First-principles data

G0W0@ωB97X-D3(BJ)//ωB97X-D3(BJ) predicts that gaseous HfCl3(acac) (name: (acetylacetonato)trichlorohafnium) (remark: not checked against measurements) has an ionization energy of occupied level 19, counted from the highest, degenerate levels grouped of 17.3 eV, an ionization energy of occupied level 20, counted from the highest, degenerate levels grouped of 17.8 eV, an ionization energy of occupied level 21, counted from the highest, degenerate levels grouped of 19.0 eV, an ionization energy of occupied level 22, counted from the highest, degenerate levels grouped of 20.4 eV, an ionization energy of occupied level 23, counted from the highest, degenerate levels grouped of 23.7 eV and an ionization energy of occupied level 24, counted from the highest, degenerate levels grouped of 23.8 eV. G0W0@ωB97X-D3(BJ)//ωB97X-D3(BJ) gives gaseous RhCp(py) (name: (cyclopentadienyl)(pyridine)rhodium) (remark: not checked against measurements) an ionization energy of occupied level 19, counted from the highest, degenerate levels grouped of 19.6 eV, an ionization energy of occupied level 20, counted from the highest, degenerate levels grouped of 20.1 eV, an ionization energy of occupied level 21, counted from the highest, degenerate levels grouped of 22.6 eV, an ionization energy of occupied level 22, counted from the highest, degenerate levels grouped of 23.3 eV, an ionization energy of occupied level 23, counted from the highest, degenerate levels grouped of 25.1 eV and an ionization energy of occupied level 24, counted from the highest, degenerate levels grouped of 27.1 eV. G0W0@ωB97X-D3(BJ)//ωB97X-D3(BJ) predicts that gaseous HfCl3(hmds) (name: (bis(trimethylsilyl)amido)trichlorohafnium) (remark: not checked against measurements) has an ionization energy of occupied level 19, counted from the highest, degenerate levels grouped of 16.8 eV, an ionization energy of occupied level 20, counted from the highest, degenerate levels grouped of 22.3 eV, an ionization energy of occupied level 21, counted from the highest, degenerate levels grouped of 22.9 eV, an ionization energy of occupied level 22, counted from the highest, degenerate levels grouped of 23.3 eV, an ionization energy of occupied level 23, counted from the highest, degenerate levels grouped of 24.2 eV and an ionization energy of occupied level 24, counted from the highest, degenerate levels grouped of 24.4 eV. G0W0@ωB97X-D3(BJ)//ωB97X-D3(BJ) predicts that gaseous Rh(iPr-amd)(CO)2 (name: dicarbonyl(N,N'-diisopropylacetamidinato)rhodium) (remark: not checked against measurements) has an ionization energy of occupied level 19, counted from the highest, degenerate levels grouped of 15.7 eV, an ionization energy of occupied level 20, counted from the highest, degenerate levels grouped of 16.4 eV, an ionization energy of occupied level 21, counted from the highest, degenerate levels grouped of 16.8 eV, an ionization energy of occupied level 22, counted from the highest, degenerate levels grouped of 17.5 eV, an ionization energy of occupied level 23, counted from the highest, degenerate levels grouped of 18.8 eV and an ionization energy of occupied level 24, counted from the highest, degenerate levels grouped of 18.8 eV. G0W0@ωB97X-D3(BJ)//ωB97X-D3(BJ) gives gaseous IrCp(NH3) (name: ammine(cyclopentadienyl)iridium) (remark: not checked against measurements) an ionization energy of occupied level 19, counted from the highest, degenerate levels grouped of 26.4 eV and an ionization energy of occupied level 20, counted from the highest, degenerate levels grouped of 29.2 eV. G0W0@ωB97X-D3(BJ)//ωB97X-D3(BJ) gives gaseous RuCpCl(CO) (name: carbonylchloro(cyclopentadienyl)ruthenium) (remark: not checked against measurements) an ionization energy of occupied level 19, counted from the highest, degenerate levels grouped of 28.1 eV and an ionization energy of occupied level 20, counted from the highest, degenerate levels grouped of 34.6 eV. G0W0@ωB97X-D3(BJ)//ωB97X-D3(BJ) predicts that gaseous POI2 (name: diiodooxophosphorus) (remark: not checked against measurements) has an ionization energy of occupied level 19, counted from the highest, degenerate levels grouped of 31.0 eV. G0W0@ωB97X-D3(BJ)//ωB97X-D3(BJ) gives gaseous Nb(iPr)Cl4 (name: tetrachloro(isopropyl)niobium) (remark: not checked against measurements) an ionization energy of occupied level 19, counted from the highest, degenerate levels grouped of 25.0 eV and an ionization energy of occupied level 20, counted from the highest, degenerate levels grouped of 25.1 eV. G0W0@ωB97X-D3(BJ)//ωB97X-D3(BJ) gives gaseous Ru(EtCp)(dmpd) (name: (2,4-dimethylpentadienyl)(ethylcyclopentadienyl)ruthenium (DER)) (remark: not checked against measurements) an ionization energy of occupied level 19, counted from the highest, degenerate levels grouped of 15.3 eV, an ionization energy of occupied level 20, counted from the highest, degenerate levels grouped of 15.8 eV, an ionization energy of occupied level 21, counted from the highest, degenerate levels grouped of 16.8 eV, an ionization energy of occupied level 22, counted from the highest, degenerate levels grouped of 17.5 eV, an ionization energy of occupied level 23, counted from the highest, degenerate levels grouped of 17.9 eV and an ionization energy of occupied level 24, counted from the highest, degenerate levels grouped of 18.4 eV. G0W0@ωB97X-D3(BJ)//ωB97X-D3(BJ) predicts that gaseous NiI(NH2) (name: amidoiodonickel) (remark: not checked against measurements) has an ionization energy of occupied level 19, counted from the highest, degenerate levels grouped of 17.1 eV, an ionization energy of occupied level 20, counted from the highest, degenerate levels grouped of 20.4 eV, an ionization energy of occupied level 21, counted from the highest, degenerate levels grouped of 20.5 eV and an ionization energy of occupied level 22, counted from the highest, degenerate levels grouped of 26.7 eV. G0W0@ωB97X-D3(BJ)//ωB97X-D3(BJ) predicts that gaseous Ta(NMe2)5 (name: pentakis(dimethylamido)tantalum (PDMAT)) (remark: not checked against measurements) has an ionization energy of occupied level 19, counted from the highest, degenerate levels grouped of 22.3 eV, an ionization energy of occupied level 20, counted from the highest, degenerate levels grouped of 22.7 eV, an ionization energy of occupied level 21, counted from the highest, degenerate levels grouped of 26.6 eV and an ionization energy of occupied level 22, counted from the highest, degenerate levels grouped of 27.1 eV. G0W0@ωB97X-D3(BJ)//ωB97X-D3(BJ) predicts that gaseous Ru(acac)(CO)2 (name: (acetylacetonato)dicarbonylruthenium) (remark: not checked against measurements) has an ionization energy of occupied level 19, counted from the highest, degenerate levels grouped of 15.5 eV, an ionization energy of occupied level 20, counted from the highest, degenerate levels grouped of 15.5 eV, an ionization energy of occupied level 21, counted from the highest, degenerate levels grouped of 15.8 eV, an ionization energy of occupied level 22, counted from the highest, degenerate levels grouped of 16.3 eV, an ionization energy of occupied level 23, counted from the highest, degenerate levels grouped of 16.8 eV and an ionization energy of occupied level 24, counted from the highest, degenerate levels grouped of 17.8 eV. G0W0@ωB97X-D3(BJ)//ωB97X-D3(BJ) predicts that gaseous WCl5(py) (name: pentachloro(pyridine)tungsten) (remark: not checked against measurements) has an ionization energy of occupied level 19, counted from the highest, degenerate levels grouped of 17.2 eV, an ionization energy of occupied level 20, counted from the highest, degenerate levels grouped of 17.4 eV, an ionization energy of occupied level 21, counted from the highest, degenerate levels grouped of 18.9 eV, an ionization energy of occupied level 22, counted from the highest, degenerate levels grouped of 21.7 eV, an ionization energy of occupied level 23, counted from the highest, degenerate levels grouped of 24.1 eV and an ionization energy of occupied level 24, counted from the highest, degenerate levels grouped of 24.5 eV. G0W0@ωB97X-D3(BJ)//ωB97X-D3(BJ) predicts that gaseous Mn(MeCp) (name: (methylcyclopentadienyl)manganese) (remark: not checked against measurements) has an ionization energy of occupied level 19, counted from the highest, degenerate levels grouped of 14.6 eV, an ionization energy of occupied level 20, counted from the highest, degenerate levels grouped of 16.7 eV, an ionization energy of occupied level 21, counted from the highest, degenerate levels grouped of 17.6 eV, an ionization energy of occupied level 22, counted from the highest, degenerate levels grouped of 18.0 eV, an ionization energy of occupied level 23, counted from the highest, degenerate levels grouped of 21.3 eV and an ionization energy of occupied level 24, counted from the highest, degenerate levels grouped of 22.3 eV. G0W0@ωB97X-D3(BJ)//ωB97X-D3(BJ) predicts that gaseous TiCl3(hmds) (name: (bis(trimethylsilyl)amido)trichlorotitanium) (remark: not checked against measurements) has an ionization energy of occupied level 19, counted from the highest, degenerate levels grouped of 16.8 eV, an ionization energy of occupied level 20, counted from the highest, degenerate levels grouped of 22.3 eV, an ionization energy of occupied level 21, counted from the highest, degenerate levels grouped of 23.0 eV, an ionization energy of occupied level 22, counted from the highest, degenerate levels grouped of 23.2 eV, an ionization energy of occupied level 23, counted from the highest, degenerate levels grouped of 24.1 eV and an ionization energy of occupied level 24, counted from the highest, degenerate levels grouped of 24.4 eV. G0W0@ωB97X-D3(BJ)//ωB97X-D3(BJ) predicts that gaseous SiHMe(OEt) (name: ethoxohydrido(methyl)silicon) (remark: not checked against measurements) has an ionization energy of occupied level 19, counted from the highest, degenerate levels grouped of 31.0 eV.